Calculated properties

PBEsol run on zircon-type HfSiO₄, C interstitial, at the energy minimum of the migration path (remark: a rival form or path lies close; not checked against measurements) finished: relaxation volume (charge -2, Fermi level at the valence band top) = 9.9 Å³, relaxation volume (charge -2, Fermi level at the conduction band bottom) = 2.6 Å³
r2SCAN run on c-Si, complex formed by the Fe interstitial and a substitutional Al atom, charge-state-specific ground-state geometry finished: relaxation volume (charge 0) = 7.5 Å³, slope of the formation energy with tensile biaxial strain in the (001) plane (charge 0) = -57 meV/%, slope of the formation energy with tensile strain under uniaxial stress along [110] (charge 0, minimum over orientations) = -39 meV/%, slope of the formation energy with tensile strain under uniaxial stress along [110] (charge 0, maximum over orientations) = -15 meV/%
r2SCAN run on wurtzite AlN (P6₃mc, No. 186), Si interstitial, at the energy minimum of the migration path (remark: depends on the cell's size; a rival form or path lies close; an unsure charge correction; not checked against measurements) finished: relaxation volume (charge +4, Fermi level at the valence band top) = 7.9 Å³, relaxation volume (charge +4, Fermi level at the conduction band bottom) = 34.9 Å³
DD-r2SCAN run on MgO (Fm-3m), vacancy of Mg, in its lowest form at each charge (remark: not checked against measurements) finished: relaxation volume (charge -2, Fermi level at the valence band top) = 4.5 Å³, relaxation volume (charge -2, Fermi level at the conduction band bottom) = -16.2 Å³, slope of the formation energy with tensile biaxial strain in the (001) plane (charge -2, Fermi level at the valence band top) = -71 meV/%, slope of the formation energy with tensile strain under uniaxial stress along [110] (charge -2, Fermi level at the valence band top) = -33 meV/%
r2SCAN run on AlNi (Pm-3m, No. 221), P interstitial, alternative low-energy configuration, P coordinated to 4 Ni and 2 Al, 1.41 Å from the closest Ni site of the defect-free lattice (remark: rough, from a coarse k-mesh) finished: relaxation volume = 23.0 Å³
r2SCAN run on beta-Si₃N₄ (P6₃/m, No. 176), complex formed by the O interstitial and a Si-on-N antisite defect, charge-state-specific ground-state geometry (remark: not checked against measurements) finished: relaxation volume (charge -3, Fermi level at the valence band top) = 10.9 Å³, relaxation volume (charge -3, Fermi level at the conduction band bottom) = 4.0 Å³, slope of the formation energy with tensile biaxial strain in the (001) plane (charge -3, Fermi level at the valence band top) = -166 meV/%, slope of the formation energy with tensile strain under uniaxial stress along [100] (charge -3, Fermi level at the valence band top, minimum over orientations) = -244 meV/%, slope of the formation energy with tensile strain under uniaxial stress along [100] (charge -3, Fermi level at the valence band top, maximum over orientations) = 116 meV/%
DD-r2SCAN run on ZrHfO₄ (Pc, No. 7), F substitutional on O, chemically ordered alloy, most stable configuration at every charge state (remark: not checked against measurements) finished: relaxation volume (charge -1, Fermi level at the valence band top) = 4.4 Å³, relaxation volume (charge -1, Fermi level at the conduction band bottom) = 2.3 Å³, slope of the formation energy with tensile biaxial strain in the (001) plane (charge -1, Fermi level at the valence band top) = 12 meV/%, slope of the formation energy with tensile strain under uniaxial stress along [100] (charge -1, Fermi level at the valence band top) = 27 meV/%
r2SCAN (VASP) run on Al (Fm-3m, No. 225), substitutional Cd solute on the Al site at a coherent (111) twin boundary finished: relaxation volume (far from the fault) = 7.0 Å³
r2SCAN run on Nb (Im-3m), interstitial C, in the lowest form on its migration path (remark: the same calculation in PBEsol missed its lab check) finished: relaxation volume = 9.4 Å³
r2SCAN (VASP) run on InSb (F-43m, No. 216), Y substituting for In at an intrinsic stacking fault (ISF) on (111), charge state 0 finished: relaxation volume (far from the fault) = 14.4 Å³
DD-r2SCAN run on diamond-cubic Ge, Zn interstitial, charge-state-specific ground-state geometry finished: relaxation volume (charge +2, Fermi level at the valence band top) = 16.9 Å³, relaxation volume (charge +2, Fermi level at the conduction band bottom) = 32.4 Å³, slope of the formation energy with tensile biaxial strain in the (001) plane (charge +2, Fermi level at the valence band top) = -101 meV/%, slope of the formation energy with tensile strain under uniaxial stress along [110] (charge +2, Fermi level at the valence band top) = -50 meV/%
r2SCAN run on Ta (Im-3m, No. 229), substitutional Si atom (remark: the same calculation in PBEsol missed its lab check) finished: relaxation volume = -5.0 Å³, slope of the formation energy with tensile biaxial strain in the (110) plane = 60 meV/%, slope of the formation energy with tensile strain under uniaxial stress along [100] = 16 meV/%
r2SCAN run on α-quartz GeO₂, F substitutional on O, charge-state-specific ground-state geometry (remark: not checked against measurements) finished: relaxation volume (charge -1, Fermi level at the valence band top) = 2.0 Å³, relaxation volume (charge -1, Fermi level at the conduction band bottom) = -4.7 Å³, slope of the formation energy with tensile biaxial strain in the (001) plane (charge -1, Fermi level at the valence band top) = -41 meV/%, slope of the formation energy with tensile strain under uniaxial stress along [100] (charge -1, Fermi level at the valence band top, minimum over orientations) = -25 meV/%, slope of the formation energy with tensile strain under uniaxial stress along [100] (charge -1, Fermi level at the valence band top, maximum over orientations) = -6 meV/%
r2SCAN run on AlRe₂ (I4/mmm, No. 139), Re-on-Al antisite defect finished: relaxation volume (96-site supercell) = 1.4 Å³, Bader charge of the antisite Re atom = -0.23 e
r2SCAN run on zinc-blende GaAs, complex formed by a vacancy on the Ga sublattice and an O substitutional on As, charge-state-specific ground-state geometry finished: relaxation volume (charge -1, Fermi level at the valence band top) = -30.7 Å³, relaxation volume (charge -1, Fermi level at the conduction band bottom) = -48.4 Å³, slope of the formation energy with tensile biaxial strain in the (001) plane (charge -1, Fermi level at the valence band top, minimum over orientations) = 129 meV/%, slope of the formation energy with tensile biaxial strain in the (001) plane (charge -1, Fermi level at the valence band top, maximum over orientations) = 174 meV/%, slope of the formation energy with tensile strain under uniaxial stress along [110] (charge -1, Fermi level at the valence band top, minimum over orientations) = 34 meV/%, slope of the formation energy with tensile strain under uniaxial stress along [110] (charge -1, Fermi level at the valence band top, maximum over orientations) = 137 meV/%
DD-r2SCAN run on monoclinic Ga₂O₃, complex formed by a Li substitutional on Ga and a F substitutional on O, charge-state-specific ground-state geometry (remark: not checked against measurements) finished: relaxation volume (charge +1, Fermi level at the valence band top) = 2.9 Å³, relaxation volume (charge +1, Fermi level at the conduction band bottom) = 10.1 Å³
r2SCAN run on Al₂Cu (I4/mcm, No. 140), interstitial He diffusion, at the highest-energy transition state for diffusion along [001], He coordinated by 4 Al and 4 Cu (remark: rough, from a coarse k-mesh) finished: relaxation volume = 18.9 Å³
HSEsol run on α-quartz SiO₂ (P3₂21, No. 154), complex formed by a vacancy on the O sublattice and an As substitutional on Si, charge-state-specific ground-state geometry (remark: not checked against measurements) finished: relaxation volume (charge -1, Fermi level at the valence band top) = 4.0 Å³, relaxation volume (charge -1, Fermi level at the conduction band bottom) = -12.7 Å³, slope of the formation energy with tensile biaxial strain in the (001) plane (charge -1, Fermi level at the valence band top) = -16 meV/%, slope of the formation energy with tensile strain under uniaxial stress along [100] (charge -1, Fermi level at the valence band top, minimum over orientations) = -33 meV/%, slope of the formation energy with tensile strain under uniaxial stress along [100] (charge -1, Fermi level at the valence band top, maximum over orientations) = 19 meV/%
PBEsol run on cuprite (Cu₂O), H interstitial, at the energy minimum of the migration path (remark: not checked against measurements) finished: relaxation volume (charge +1, Fermi level at the valence band top) = 0.8 Å³, relaxation volume (charge +1, Fermi level at the conduction band bottom) = 3.8 Å³
HSE06 run on 3C-GaP, Cl substitutional on P, charge-state-specific ground-state geometry (remark: not checked against measurements) finished: relaxation volume (charge 0) = 4.9 Å³, slope of the formation energy with tensile biaxial strain in the (001) plane (charge 0, minimum over orientations) = -103 meV/%, slope of the formation energy with tensile biaxial strain in the (001) plane (charge 0, maximum over orientations) = 113 meV/%, slope of the formation energy with tensile strain under uniaxial stress along [110] (charge 0, minimum over orientations) = -50 meV/%, slope of the formation energy with tensile strain under uniaxial stress along [110] (charge 0, maximum over orientations) = 123 meV/%
RPBE run on fcc Rh, complex formed by a monovacancy and a substitutional Si atom, at the energy minimum of the migration path (remark: the same calculation in PBEsol missed its lab check) finished: relaxation volume = -6.7 Å³
r2SCAN run on B20 CoSi, In substitutional on Si (remark: not checked against measurements) finished: relaxation volume = 10.1 Å³, slope of the formation energy with tensile biaxial strain in the (001) plane = -192 meV/%, slope of the formation energy with tensile strain under uniaxial stress along [100] = -69 meV/%
HSE06 run on theta-Al₂O₃, complex formed by a vacancy on the O sublattice and a F substitutional on O, at the energy minimum of the migration path (remark: the pair may not be bound; a rival form or path lies close; not checked against measurements) finished: relaxation volume (charge +3, Fermi level at the valence band top) = 4.5 Å³, relaxation volume (charge +3, Fermi level at the conduction band bottom) = 26.3 Å³
r2SCAN run on MoSi₂ (I4/mmm, No. 139), substitutional N (N_Si) in the off-centre configuration finished: relaxation volume (225-site supercell) = -1.0 Å³, distance from the defect atom to the nearest Si atom = 1.75 Å, displacement of the N defect atom from the center of its site = 1.03 Å, Bader charge of the N defect atom = -1.79 e